First-principles data

[r2SCAN+SOC] tetragonal NTaW(100) surface (space group P4/nmm, #129), film thickness 9.2 Å: near-Fermi-level density of states (DOS, window half-width ≈ 0.2 eV) = 0.506 states/eV per atom
[DFT-HSE06] tetragonal Sc4Zr5 (space group I4/mmm, #139): calculated electronic band gap = 0.00 eV
[DFT-r2SCAN] tetragonal scheelite BiVO4 (space group I41/a), As substituting for V, 1 in 4 (remark: doubtful: it includes the strain energy of another functional's geometry): ΔE_sub = 4.08 eV
[DFT-r2SCAN] trigonal Br6CdSbTl(11-20) surface (space group P312, #149), film thickness 14.3 Å: E_surf = 0.12 J/m²